DFT results

compound, space group, system, functional, remark, result
CaCuSn, P4/nmm, "Ni substituting for Cu, 1 in 8", LDA, -, electronic DOS in a window of about ±0.4 eV centered on the Fermi energy 0.528 states/eV per atom
trigonal palladium silicide (Pd₂Si), P31m, "Cu_Pd center (4-fold site), 1 in 18", r2SCAN, -, electronic DOS in a window of about ±0.4 eV centered on the Fermi energy 0.176 states/eV per atom
tetragonal ditantalum silicide (Ta₂Si), I4/mcm, "Rh_Si center, 1 in 8", r²SCAN+SOC, -, electronic DOS in a window of about ±0.4 eV centered on the Fermi energy 0.526 states/eV per atom
cubic VCo₃, Pm3̄m, "Ge_V center, 1 in 8", HSE06, -, electronic DOS in a window of about ±0.4 eV centered on the Fermi energy 0.292 states/eV per atom
L10 PtMn, -, -, TM, "doubtful: the run may have ended in a false, metastable or unconverged electronic or spin state", electronic DOS in a window of about ±0.4 eV centered on the Fermi energy 0.554 states/eV per atom
orthorhombic In₂BiSe₄, Imma, "P_Se center (next to 1 Bi and 3 In), 1 in 16", r²SCAN+SOC, -, electronic DOS in a window of about ±0.4 eV centered on the Fermi energy 0.255 states/eV per atom
tetragonal MgRh₂NiN, P4/mmm, "Va_N[0] center, 30-atom cell", SOGGA11, -, electronic DOS in a window of about ±0.4 eV centered on the Fermi energy 0.797 states/eV per atom
B1 cadmium oxide, -, "Se_Cd center, 1 in 16", HSE06, -, electronic DOS in a window of about ±0.4 eV centered on the Fermi energy 0.058 states/eV per atom
rhombohedral Y₂CrFe, R3m, "Ni_Cr center, 1 in 7", HSE06, -, electronic DOS in a window of about ±0.4 eV centered on the Fermi energy 0.625 states/eV per atom
tetragonal SrMg₆Al₂, P4/mmm, "Y_Sr center, 1 in 4", MS0, -, electronic DOS in a window of about ±0.4 eV centered on the Fermi energy 0.394 states/eV per atom
trigonal Hf₂TiTe₆, P3̄m1, -, HISS, -, electronic DOS in a window of about ±0.4 eV centered on the Fermi energy 0.146 states/eV per atom
orthorhombic TiMoNi₂Al₄, Pmm2, "Mn_Mo center, 1 in 4", HISS, -, electronic DOS in a window of about ±0.4 eV centered on the Fermi energy 0.293 states/eV per atom; spin polarization near the Fermi level 13.30 %; cell spin magnetic moment 7.952 Bohr magnetons; highest spin moment of any atom 4.054 Bohr magnetons